According to SCAN+rVV10, GaBN2 (space group P-4m2) (+2% uniaxial strain along [110], other dimensions held) (remark: doubtful: the result may have an error that comes from the set-up or the analysis) has an electron effective mass of 0.46 electron masses.
According to r2SCAN+D3(BJ), C14N2H6SeS (space group P1) has an electron effective mass of 0.44 electron masses.
At the HSE06+D3 level, GeI4 (space group C2/c) (remark: doubtful) shows an electron effective mass of 1.94 electron masses.
According to r2SCAN meta-GGA, tetragonal calcium titanium trioxide (-0.75% uniaxial strain along [110]) (remark: doubtful) has an electron effective mass of 0.85 electron masses.
According to HSE06 hybrid DFT, Rb2SeBr6 (space group Fm-3m) (on the lattice of Rb2SeCl6) has an electron effective mass of 0.30 electron masses.
According to r2SCAN meta-GGA, Mg3CdZn3O7 (space group R3m) (+2.4% biaxial strain in the (0001) plane, other dimensions held) has an electron effective mass of 0.28 electron masses.
At the PBEsol+U level, RbNiO6I (space group P312) shows an electron effective mass of 2.81 electron masses.
According to revTPSS, lead(II) carbonate (space group Pmmn) (at 4 GPa) has an electron effective mass of 1.24 electron masses.
According to HSE06+D3, C14H24Sn2 (space group C2/m) (remark: doubtful) has an electron effective mass of 2.36 electron masses.
According to HSE06+D3(BJ), C2H6Hg (space group P21/c) has an electron effective mass of 0.83 electron masses.
At the rVV10 level, SiH3Br (space group Cmc21) shows an electron effective mass of 0.58 electron masses.
According to r2SCAN+D4+SOC, C2H12Al2N2 (space group P21/c) has an electron effective mass of 0.99 electron masses.
At the r2SCAN meta-GGA level, KTaN2 (space group Fd-3m) shows an electron effective mass of 0.46 electron masses.
According to DFT-LDA, AgAlGeS4 (space group I-4) (+2% uniaxial strain along [001]) (remark: doubtful) has an electron effective mass of 0.33 electron masses.
At the optPBE-vdW level, paraelectric barium aluminum oxide (+2.4% biaxial strain in the (0001) plane, other dimensions held) shows an electron effective mass of 0.44 electron masses.
At the GLLB-SC level, PbCdS2 (space group P3m1) (on the lattice of PbCdSe2) (remark: doubtful: a control may not isolate what it is meant to, or may not be quite as described) shows an electron effective mass of 0.37 electron masses.
At the rVV10 level, FeSn2C6P6 (space group P-31m) shows an electron effective mass of 0.46 electron masses.
According to DFT (PBEsol), InGa5P2As4 (space group Pm) (+1.2% biaxial strain in the (001) plane) has an electron effective mass of 0.03 electron masses.
At the rev-vdW-DF2 level, mercury(I) azide (space group P21/c) (at 0.5 GPa) shows an electron effective mass of 1.60 electron masses.
According to sX-LDA, carbon dioxide (space group P42/mnm) (at 2 GPa) has an electron effective mass of 0.66 electron masses.
At the DFT (PBEsol) level, aluminium tetraoxycarbide (space group Cmc21) (+1.5% uniaxial strain along [001]) shows an electron effective mass of 0.38 electron masses.
According to rVV10, C7H5Bi (space group Pc) has an electron effective mass of 0.75 electron masses.
According to optPBE-vdW, LuCuO2 (space group R-3m) has an electron effective mass of 0.64 electron masses.
At the DFT (PBEsol) level, B4 zinc monoxide (+0.75% shear strain between [11-20] and [1-100]) shows an electron effective mass of 0.14 electron masses. Experimentally, unstrained ZnO (hexagonal (C6v), P63mc) has an electron mass of 0.28 m_e (single crystal).